DFT results

Calculations on a Mo vacancy in monoclinic Al8Mo3 (#12) (unit cell angle β = 101°) with RPBE + transition-state theory with r²SCAN vibrations (remark: the same calculation in r2SCAN missed its lab check on diffusion in compounds; a lower path may exist; uses lower magnetic states in which it wasn't relaxed) yield a lg D of the migrating defect in the [010] direction (b axis), D in cm² s⁻¹, 300 °C of -31.0.
With r²SCAN + transition-state theory with r²SCAN vibrations, we obtain for a Ni vacancy in cubic nickel monoaluminide (#221) (remark: this method missed its lab check on diffusion in compounds) a log10 of the defect diffusion coefficient in cm²/s at 300 °C of -24.9.
With RPBE + transition-state theory with r²SCAN vibrations, we obtain for Al on Ir's site paired with one Ir vacancy in IrAl (Pm-3m) (remark: the same calculation in r2SCAN missed its lab check on diffusion in compounds) a log10 of the defect diffusion coefficient in cm²/s at 300 °C of -32.9.
With RPBE + transition-state theory with r²SCAN vibrations, we obtain for the Al vacancy on Al/Ta-terminated D022 Al3Ta(112) (ideal bulk-truncated surface) (remark: the same calculation in r2SCAN missed its lab check on pure metals' adatoms; its lowest form is Ta vacancy plus Ta on Al's site) a base-10 logarithm of the defect diffusion coefficient (cm²/s) parallel to [11-1] at 300 °C of -18.3, a log10(δD_s / cm³ s⁻¹) at 100 °C along [11-1], stoichiometric crystal of -48.9, a log10(δD_s / cm³ s⁻¹) at 300 °C along [11-1], stoichiometric crystal of -34.9 and a log10(δD_s / cm³ s⁻¹) at 400 °C along [11-1], stoichiometric crystal of -31.0.
Calculations on V_Si on the Si/Zr-terminated (111) surface of CrB-type ZrSi (bulk-truncated surface, most stable termination) with r²SCAN + transition-state theory with r²SCAN vibrations (remark: this method missed its lab check on pure metals' adatoms; uses lower magnetic states in which it wasn't relaxed) yield a base-10 logarithm of the defect diffusion coefficient (cm²/s) parallel to [1-10] at 300 °C of -28.9, a log10(δD_s / cm³ s⁻¹) at 100 °C along [1-10], stoichiometric crystal of -80.7, a log10(δD_s / cm³ s⁻¹) at 300 °C along [1-10], stoichiometric crystal of -55.5 and a log10(δD_s / cm³ s⁻¹) at 400 °C along [1-10], stoichiometric crystal of -48.6.
Calculations on the Si adatom on the Si-terminated (101) surface of MnP-type NiSi (top atoms rearranged into the most stable geometry found in the bulk-terminated surface cell) with r²SCAN + transition-state theory with r²SCAN vibrations (remark: this method missed its lab check on pure metals' adatoms; the barrier is too low for transition-state theory; this form of the face wouldn't be stable in equilibrium) yield a base-10 logarithm of the defect diffusion coefficient (cm²/s) parallel to [010] at 300 °C of -3.4.
With RPBE + transition-state theory with r²SCAN vibrations, we obtain for the Si adatom on Si-terminated C40 TaSi2(10-11) (top atoms shifted to the lowest form found in the cut's own cell) (remark: the same calculation in r2SCAN missed its lab check on pure metals' adatoms) a lg D_defect (D in cm²/s, 300 °C, ⊥ [010]) of -6.7, a log10(δD_s / cm³ s⁻¹) at 100 °C across [010], stoichiometric crystal of -20.5, a log10(δD_s / cm³ s⁻¹) at 300 °C across [010], stoichiometric crystal of -16.9 and a log10(δD_s / cm³ s⁻¹) at 400 °C across [010], stoichiometric crystal of -16.0.
With r²SCAN + transition-state theory with r²SCAN vibrations, we obtain for the Zr adatom on Al-terminated D023 Al3Zr(110) (ideal cut, lowest-energy termination) (remark: this method missed its lab check on pure metals' adatoms; its lowest form is Zr on Al's site plus Al adatom; uses lower magnetic states in which it wasn't relaxed) a base-10 logarithm of the defect diffusion coefficient (cm²/s) parallel to [-110] at 300 °C of -12.1, a log10(δD_s / cm³ s⁻¹) at 100 °C along [-110], stoichiometric crystal of -45.6, a log10(δD_s / cm³ s⁻¹) at 300 °C along [-110], stoichiometric crystal of -33.1 and a log10(δD_s / cm³ s⁻¹) at 400 °C along [-110], stoichiometric crystal of -29.6.
With r²SCAN + transition-state theory with r²SCAN vibrations, we obtain for V_Al on the Al/Ru-terminated (112) surface of Os2Al3-type Ru2Al3 (bulk-truncated surface, most stable termination) (remark: this method missed its lab check on pure metals' adatoms; this ideal face wouldn't be stable in equilibrium; uses lower magnetic states in which it wasn't relaxed) a lg D_defect (D in cm²/s, 300 °C, ⊥ [-110]) of -18.2, a log10(δD_s / cm³ s⁻¹) at 100 °C across [-110], stoichiometric crystal of -50.7, a log10(δD_s / cm³ s⁻¹) at 300 °C across [-110], stoichiometric crystal of -35.9 and a log10(δD_s / cm³ s⁻¹) at 400 °C across [-110], stoichiometric crystal of -31.8.
With RPBE + transition-state theory with r²SCAN vibrations, we obtain for Ti-Si divacancy in TiSi2 (Cmcm) (remark: the same calculation in r2SCAN missed its lab check on diffusion in compounds; a lower path may exist) a lg D of the migrating defect in the [010] direction (b axis), D in cm² s⁻¹, 300 °C of -24.7.
Calculations on the Si vacancy on Si/Ti-terminated FeB-type TiSi(010) (ideal cut) with RPBE + transition-state theory with r²SCAN vibrations (remark: the same calculation in r2SCAN missed its lab check on pure metals' adatoms; uses lower magnetic states in which it wasn't relaxed; this ideal face wouldn't be stable in equilibrium) yield a base-10 logarithm of the defect diffusion coefficient (cm²/s) parallel to [001] at 300 °C of -20.1, a log10(δD_s / cm³ s⁻¹) at 100 °C along [001], stoichiometric crystal of -55.6, a log10(δD_s / cm³ s⁻¹) at 300 °C along [001], stoichiometric crystal of -39.2 and a log10(δD_s / cm³ s⁻¹) at 400 °C along [001], stoichiometric crystal of -34.6.
With RPBE + transition-state theory with r²SCAN vibrations, we obtain for Hf vacancy in HfAl (Cmcm) (remark: the same calculation in r2SCAN missed its lab check on diffusion in compounds; a lower path may exist) a lg D of the migrating defect in the [010] direction (b axis), D in cm² s⁻¹, 300 °C of -18.9.
With PBEsol + transition-state theory with r²SCAN vibrations, we obtain for substitutional Rh on the Si sublattice paired with a single Si vacancy in orthorhombic rhodium silicide (#62) (remark: the same calculation in r2SCAN missed its lab check on diffusion in compounds; a lower path may exist) a base-10 logarithm of the a-axis defect diffusivity in cm²/s at 300 °C of -16.1.
With RPBE + transition-state theory with r²SCAN vibrations, we obtain for an Al vacancy in trigonal Pt2Al3 (#164) (remark: the same calculation in r2SCAN missed its lab check on diffusion in compounds) a log10 Dd ∥ c (defect diffusivity in cm²/s, T = 300 °C) of -11.0.
Calculations on the Ni adatom on Ni/Si-terminated fluorite NiSi2(110) (ideal bulk-truncated surface) with RPBE + transition-state theory with r²SCAN vibrations (remark: the same calculation in r2SCAN missed its lab check on pure metals' adatoms; this ideal face wouldn't be stable in equilibrium) yield a base-10 logarithm of the defect diffusion coefficient (cm²/s) parallel to [-110] at 300 °C of -12.5.
Calculations on a vacant Pd site on the Pd-terminated (10-11) facet of Pd2Si (structure type Fe2P) (bulk-truncated surface, most stable termination) with r²SCAN + transition-state theory with r²SCAN vibrations (remark: this method missed its lab check on pure metals' adatoms; the vibrations may not be converged with the k-points; a lower path may exist; the crystal distorts easily, so it may depend on the cell; may be far off, as the crystal is nearly unstable; the path runs obliquely to this direction) yield a lg D_defect (D in cm²/s, 300 °C, ⊥ [010]) of -15.9, a log10(δD_s / cm³ s⁻¹) at 100 °C across [010], stoichiometric crystal of -37.2, a log10(δD_s / cm³ s⁻¹) at 300 °C across [010], stoichiometric crystal of -27.4 and a log10(δD_s / cm³ s⁻¹) at 400 °C across [010], stoichiometric crystal of -24.7.
With PBEsol + transition-state theory with r²SCAN vibrations, we obtain for the surface vacancy on fcc Cu(331) (ideal bulk-truncated surface) (remark: the same calculation in r2SCAN missed its lab check on pure metals' adatoms) a base-10 logarithm of the defect diffusion coefficient (cm²/s) parallel to [-110] at 300 °C of -8.0, a log10 of the surface mass-transport diffusivity δD (cm³/s) at 100 °C along [-110] of -23.1, a log10 of the surface mass-transport diffusivity δD (cm³/s) at 300 °C along [-110] of -18.7 and a log10 of the surface mass-transport diffusivity δD (cm³/s) at 400 °C along [-110] of -17.4.
Calculations on Ru_ad on Ru/Si-terminated RuSi(211) (CsCl type) (ideal bulk-truncated surface) with PBEsol + transition-state theory with r²SCAN vibrations (remark: the same calculation in r2SCAN missed its lab check on pure metals' adatoms; its lowest form is Ru on Si's site plus Si adatom; uses lower magnetic states in which it wasn't relaxed; this ideal face wouldn't be stable in equilibrium) yield a base-10 logarithm of the defect diffusion coefficient (cm²/s) parallel to [01-1] at 300 °C of -17.9, a log10(δD_s / cm³ s⁻¹) at 100 °C along [01-1], stoichiometric crystal of -61.9, a log10(δD_s / cm³ s⁻¹) at 300 °C along [01-1], stoichiometric crystal of -43.6 and a log10(δD_s / cm³ s⁻¹) at 400 °C along [01-1], stoichiometric crystal of -38.5.
Calculations on a Si vacancy in orthorhombic dinickel silicide (#62) with r²SCAN + transition-state theory with r²SCAN vibrations (remark: this method missed its lab check on diffusion in compounds; a lower path may exist) yield a log10 Dd ∥ c (defect diffusivity in cm²/s, T = 300 °C) of -22.1.
Calculations on the Al vacancy on fcc Al(111) (ideal cut) with r²SCAN + transition-state theory with r²SCAN vibrations (remark: this method missed its lab check on pure metals' adatoms) yield a log10 of the defect diffusion coefficient in cm²/s at 300 °C of -7.2, a log10 of the mass-transport surface diffusion coefficient multiplied by layer thickness (δD, cm³/s) at 100 °C of -26.1, a log10 of the mass-transport surface diffusion coefficient multiplied by layer thickness (δD, cm³/s) at 300 °C of -20.3 and a log10 of the mass-transport surface diffusion coefficient multiplied by layer thickness (δD, cm³/s) at 400 °C of -18.6.
With r²SCAN + transition-state theory with r²SCAN vibrations, we obtain for the Al vacancy on Al/Y-terminated D019 Al3Y(10-10) (bulk-truncated surface, most stable termination) (remark: this method missed its lab check on pure metals' adatoms; a lower path may exist; an unusually large prefactor, for which the harmonic approximation is untested) a lg D_defect (D in cm²/s, 300 °C, ⊥ [001]) of -23.3, a log10(δD_s / cm³ s⁻¹) at 100 °C across [001], stoichiometric crystal of -60.4, a log10(δD_s / cm³ s⁻¹) at 300 °C across [001], stoichiometric crystal of -41.5 and a log10(δD_s / cm³ s⁻¹) at 400 °C across [001], stoichiometric crystal of -36.3.
Calculations on an Al vacancy in orthorhombic Cu3Al (#59) (a < b setting) with PBEsol + transition-state theory with r²SCAN vibrations (remark: the same calculation in r2SCAN missed its lab check on diffusion in compounds; its lowest form is Cu vacancy plus Cu on Al's site) yield a lg D of the migrating defect in the [010] direction (b axis), D in cm² s⁻¹, 300 °C of -12.7.
With PBEsol + transition-state theory with r²SCAN vibrations, we obtain for the Si adatom on Si-terminated ThSi2-type LaSi2(101) (ideal cut) (remark: the same calculation in r2SCAN missed its lab check on pure metals' adatoms; its lowest form is Si vacancy plus 2 × Si adatom; a lower path may exist; another, rearranged cut of this plane is lower; this ideal face wouldn't be stable in equilibrium) a base-10 logarithm of the defect diffusion coefficient (cm²/s) parallel to [010] at 300 °C of -9.3.
With RPBE + transition-state theory with r²SCAN vibrations, we obtain for substitutional Rh on the Si sublattice paired with a single Si vacancy in orthorhombic Rh2Si (#62) (remark: the same calculation in r2SCAN missed its lab check on diffusion in compounds; a lower path may exist) a log10 Dd ∥ c (defect diffusivity in cm²/s, T = 300 °C) of -23.9.